Computed values

- gaseous GaH2(NHtBu), name: (tert-butylamido)dihydridogallium: G0W0@ωB97X-D3(BJ)//ωB97X-D3(BJ) (remark: not checked against measurements) ionization energy of occupied level 8, counted from the highest, degenerate levels grouped 14.9 eV, ionization energy of occupied level 9, counted from the highest, degenerate levels grouped 15.3 eV, ionization energy of occupied level 10, counted from the highest, degenerate levels grouped 15.8 eV, ionization energy of occupied level 11, counted from the highest, degenerate levels grouped 16.2 eV, ionization energy of occupied level 12, counted from the highest, degenerate levels grouped 18.4 eV, ionization energy of occupied level 13, counted from the highest, degenerate levels grouped 22.4 eV
- gaseous Ga(OEt)3, name: triethoxogallium: G0W0@ωB97X-D3(BJ)//ωB97X-D3(BJ) (remark: not checked against measurements) ionization energy of occupied level 8, counted from the highest, degenerate levels grouped 14.8 eV, ionization energy of occupied level 9, counted from the highest, degenerate levels grouped 15.5 eV, ionization energy of occupied level 10, counted from the highest, degenerate levels grouped 15.5 eV, ionization energy of occupied level 11, counted from the highest, degenerate levels grouped 16.3 eV, ionization energy of occupied level 12, counted from the highest, degenerate levels grouped 16.8 eV, ionization energy of occupied level 13, counted from the highest, degenerate levels grouped 20.3 eV
- gaseous TeCl(OMe), name: chloro(methoxo)tellurium: G0W0@ωB97X-D3(BJ)//ωB97X-D3(BJ) (remark: not checked against measurements) ionization energy of occupied level 8, counted from the highest, degenerate levels grouped 15.9 eV, ionization energy of occupied level 9, counted from the highest, degenerate levels grouped 19.8 eV, ionization energy of occupied level 10, counted from the highest, degenerate levels grouped 22.7 eV, ionization energy of occupied level 11, counted from the highest, degenerate levels grouped 25.2 eV, ionization energy of occupied level 12, counted from the highest, degenerate levels grouped 31.2 eV
- gaseous ZnMe(GeH3), name: (germyl)(methyl)zinc: G0W0@ωB97X-D3(BJ)//ωB97X-D3(BJ) (remark: not checked against measurements) ionization energy of occupied level 8, counted from the highest, degenerate levels grouped 21.9 eV
- gaseous Zn(tBu)2, name: bis(tert-butyl)zinc: G0W0@ωB97X-D3(BJ)//ωB97X-D3(BJ) (remark: not checked against measurements) ionization energy of occupied level 8, counted from the highest, degenerate levels grouped 14.7 eV, ionization energy of occupied level 9, counted from the highest, degenerate levels grouped 14.8 eV, ionization energy of occupied level 10, counted from the highest, degenerate levels grouped 15.1 eV, ionization energy of occupied level 11, counted from the highest, degenerate levels grouped 15.2 eV, ionization energy of occupied level 12, counted from the highest, degenerate levels grouped 16.0 eV, ionization energy of occupied level 13, counted from the highest, degenerate levels grouped 16.3 eV
- gaseous Mg(NEt2)(OH), name: (diethylamido)(hydroxo)magnesium: G0W0@ωB97X-D3(BJ)//ωB97X-D3(BJ) (remark: not checked against measurements) ionization energy of occupied level 8, counted from the highest, degenerate levels grouped 13.9 eV, ionization energy of occupied level 9, counted from the highest, degenerate levels grouped 14.5 eV, ionization energy of occupied level 10, counted from the highest, degenerate levels grouped 15.3 eV, ionization energy of occupied level 11, counted from the highest, degenerate levels grouped 15.8 eV, ionization energy of occupied level 12, counted from the highest, degenerate levels grouped 15.9 eV, ionization energy of occupied level 13, counted from the highest, degenerate levels grouped 15.9 eV
- gaseous GaBr3, name: gallium tribromide: G0W0@ωB97X-D3(BJ)//ωB97X-D3(BJ) (remark: not checked against measurements) ionization energy of occupied level 8, counted from the highest, degenerate levels grouped 24.8 eV, ionization energy of occupied level 9, counted from the highest, degenerate levels grouped 28.2 eV, ionization energy of occupied level 10, counted from the highest, degenerate levels grouped 28.2 eV
- gaseous AlF2I, name: difluoroiodoaluminium: G0W0@ωB97X-D3(BJ)//ωB97X-D3(BJ) (remark: not checked against measurements) ionization energy of occupied level 8, counted from the highest, degenerate levels grouped 36.8 eV
- gaseous GaF2Cl, name: chlorodifluorogallium: G0W0@ωB97X-D3(BJ)//ωB97X-D3(BJ) (remark: not checked against measurements) ionization energy of occupied level 8, counted from the highest, degenerate levels grouped 26.0 eV, ionization energy of occupied level 9, counted from the highest, degenerate levels grouped 28.9 eV, ionization energy of occupied level 10, counted from the highest, degenerate levels grouped 28.9 eV, ionization energy of occupied level 11, counted from the highest, degenerate levels grouped 36.5 eV
- gaseous SnH3(vinyl), name: trihydrido(vinyl)tin: G0W0@ωB97X-D3(BJ)//ωB97X-D3(BJ) (remark: not checked against measurements) ionization energy of occupied level 8, counted from the highest, degenerate levels grouped 24.3 eV
- gaseous SnH3(CF3), name: trihydrido(trifluoromethyl)tin: G0W0@ωB97X-D3(BJ)//ωB97X-D3(BJ) (remark: not checked against measurements) ionization energy of occupied level 8, counted from the highest, degenerate levels grouped 19.8 eV, ionization energy of occupied level 9, counted from the highest, degenerate levels grouped 23.1 eV, ionization energy of occupied level 10, counted from the highest, degenerate levels grouped 37.8 eV, ionization energy of occupied level 11, counted from the highest, degenerate levels grouped 40.3 eV
- gaseous GaMe2(NEtMe), name: (ethylmethylamido)dimethylgallium: G0W0@ωB97X-D3(BJ)//ωB97X-D3(BJ) (remark: not checked against measurements) ionization energy of occupied level 8, counted from the highest, degenerate levels grouped 14.1 eV, ionization energy of occupied level 9, counted from the highest, degenerate levels grouped 14.6 eV, ionization energy of occupied level 10, counted from the highest, degenerate levels grouped 15.4 eV, ionization energy of occupied level 11, counted from the highest, degenerate levels grouped 16.2 eV, ionization energy of occupied level 12, counted from the highest, degenerate levels grouped 19.1 eV, ionization energy of occupied level 13, counted from the highest, degenerate levels grouped 21.6 eV